First-principles data

1. monoclinic Mg₂Hf₃GeO₁₀ [Cm]: HSE06 (remark: doubtful: it includes the strain energy of another functional's geometry) formation energy referenced to the Cmcm phases of MgGe₂O₅ and MgHf₂O₅ 27.85 meV per atom